First-principles data

Calculations on the As2BaNiTi(100) surface (space group No. 119) (thickness t = 6.0 Å) with HSE06 yield a largest spin moment on one atom of 0.730 μB.

Calculations on Fe2MnNi4Pt (space group No. 38) with r2SCAN yield a Poisson's ratio (Hill average) of 0.314, a longitudinal speed of sound in a polycrystal of 5.372 km/s, a transverse speed of sound in a polycrystal of 2.800 km/s and an elastic Debye temperature of 407.1 K.

With r2SCAN, we obtain for Au substituting for Ru in Ru2B3 (space group P63/mmc) (1 in 16) a lattice constant a of 2.934 Å, a lattice constant c of 12.74 Å, a mean distance from the doped site to its 7 nearest neighbours of 2.278 Å and a change in volume per atom of 1.548 %.

Calculations on a neutral Si monovacancy (5-fold site) in La2MgRh4Si3 (space group No. 115) (30-atom cell, μi = μi(pure element)) with HSE06 (remark: doubtful: it includes the strain energy of another functional's geometry) yield a formation energy of 3.24 eV.

Calculations on a (0001)-cut slab of Fe2Ru2V3 (ca. 12 Å thick, in the ordered crystal's own setting, outermost Fe sites occupied by Ni) with r2SCAN (remark: doubtful: the cells may be in different spin or electronic states, so their differences needn't come from the stated change) yield a density of states within about 0.2 eV of the Fermi level of 0.766 states/eV per atom and a spin polarisation near the Fermi level of 27.76 %.

With r²SCAN+rVV10, we obtain for a sheet of PbCN2 (space group Pnma) (2 layers) an ionization energy of 4.68 eV.

Calculations on a sheet of GeSbTe3 (space group R3m) (3 layers) with LDA yield a cleavage energy of 0.41 J/m2.

Calculations on a neutral Ti monovacancy (site 3 of 3) in C2S2Ti3Zr (space group No. 156) (32-atom cell, μi = μi(pure element)) with r2SCAN yield a formation energy of 4.79 eV.

With HSE06, we obtain for the C2NbTa(001) surface (space group No. 141) (thickness t = 8.9 Å) a density of states within about 0.2 eV of the Fermi level of 0.255 states/eV per atom.

With r2SCAN, we obtain for La3Ir7Rh2 (space group R-3m) a volume of 18.4 Å³/atom.

Calculations on a 2D sheet of S2SeSn2Te (space group No. 6) (thickness 1 layer) with v2-sregTM (remark: doubtful: the gap is so narrow that the bands may be crossed or inverted) yield a theoretical smallest direct gap of 0.210 eV.

Calculations on substitutional I on the Se site (site 5 of 5) in Pt3Se5Te3Zr (space group No. 156) (on 1 of 15 sublattice sites) with r²SCAN+rVV10 yield a density of states within about 0.4 eV of the Fermi level of 0.349 states/eV per atom.

Calculations on the (101) surface of Fe4Rh5Zn (space group P4/mmm) (11.6 Å film) with r2SCAN yield a work function of 3.96 eV.

With PBEsol, we obtain for the rocksalt plutonium monotelluride(110) surface (thickness t = 4.3 Å) a net magnetic moment of 3.00 μB/atom.

With HSE06, we obtain for a neutral B monovacancy in B2Pt6Y (space group No. 191) (54-atom cell, μi = μi(pure element)) (remark: doubtful: it includes the strain energy of another functional's geometry) a formation energy of 1.74 eV.

With HSE06, we obtain for the Ag3MnS4(100) surface (space group No. 121) (thickness t = 5.6 Å) a theoretical band gap of 0.60 eV.

With AM05, we obtain for Na2PtS2 (space group Cmc21) a theoretical widest gap near the Fermi level of 1.096 eV and a theoretical gap between filled and empty levels of 1.096 eV.

With PBEsol, we obtain for substitutional P on the O site (3-fold site) in a sheet of palladium selenite (PdSeO3) (on 1 of 18 sublattice sites) a substitution energy of 0.60 eV.

With r2SCAN, we obtain for the C2SeSnV4(11-20) surface (space group No. 187) (thickness t = 4.6 Å) a mean distance to the nearest neighbour of 2.115 Å, a distance between the film's outermost nuclei of 4.458 Å and a shortest distance between two atoms of 1.915 Å.

Calculations on the Cu2Na2S4Zr(001) surface (space group No. 12) (thickness t = 6.5 Å) with PBEsol yield a surface energy of 0.33 J/m2.

With AM05, we obtain for substitutional Si on the Al site in AlAu2Zn2 (space group No. 13) (on 1 of 6 sublattice sites) a density of states within about 0.4 eV of the Fermi level of 0.278 states/eV per atom.

Calculations on Mg2SSe (space group No. 123) with MACE-MPA-0+D3(BJ) (machine-learned potential) yield a volume of 18.5 Å³/atom.

Calculations on Na substituting for Li in Li2TlBiCl6 (space group R-3) (1 in 6) with r2SCAN yield a substitution energy of -0.03 eV.

With r²SCAN+D3(BJ)-ATM, we obtain for the (100) surface of Ti2NbCN2 (space group I4mm) (9.1 Å film) a work function of 3.22 eV.